Calculated properties

Pd(001) on Sn-ended SrSnO3(010) (orthorhombic perovskite structure) | r2SCAN+rVV10 (remark: this method failed a lab check: a work of adhesion's change between two substrates) | work of separation W_sep: 1.86 J m-2 | Wad (capped at 2γ_metal): 1.86 J m-2 | equilibrium contact angle: 96 degrees